Simulation summary

At the transition-state theory on rev-vdW-DF2//r²SCAN+rVV10 level, the reaction Si2H6(g) → Si2H5* + H* (dissociative adsorption) at two neighbouring rebonded atoms at a step's foot (bare Si and bare Si) on adsorbate-free Si(001)-2×1 with SB steps in the rebonded configuration (4.73 nm² cell) (remark: r2SCAN+rVV10 missed its lab check on barriers; other bonds change too; the steps were kept buckled, though a level form with spins is lower in some methods) shows a log10 of the rate coefficient in s⁻¹ for crossing the barrier out of the adsorbed state at 400 °C of 10.8, a log10 of the rate coefficient in s⁻¹ for crossing the barrier out of the adsorbed state at 600 °C of 11.1, a log10 of the rate coefficient in s⁻¹ for crossing the barrier out of the adsorbed state at 800 °C of 11.3 and a log10 of the rate coefficient in s⁻¹ for crossing the barrier out of the adsorbed state at 1000 °C of 11.4. At the transition-state theory on r²SCAN+rVV10 level, the reaction O-SiH2(NHtBu)* + NH3 → O-SiH2(NH2)* + tBuNH2 (co-reactant's ligand exchange; following O-H* + SiH2(NHtBu)2 → O-SiH2(NHtBu)* + tBuNH2; the grafted Si is bonded to one O of the surface) on α-cristobalite SiO2(101) with 4.9 single silanols per nm² (1.63 nm² cell) (remark: this method missed its lab check on barriers; a higher saddle may lie on the way; a lower path may exist; the products lie above the transition state) shows a log10 of the rate coefficient in s⁻¹ for crossing the barrier out of the adsorbed state at 300 °C of 4.4 and a log10 of the rate coefficient in s⁻¹ for crossing the barrier out of the adsorbed state at 400 °C of 5.4. At the transition-state theory on HSE06-D3(BJ)//r²SCAN+rVV10 level, the reaction Si2H6(g) + H* → SiH3* + SiH4(g) (exchange with a surface group; the two bonds swap partners) at a surface Ge atom next to Ge on H/Si(001)-(2×1) (2.36 nm² cell) (remark: not checked against measurements) shows a log10 of the rate coefficient in s⁻¹ for crossing the barrier out of the adsorbed state at 800 °C of 2.9 and a log10 of the rate coefficient in s⁻¹ for crossing the barrier out of the adsorbed state at 1000 °C of 4.5.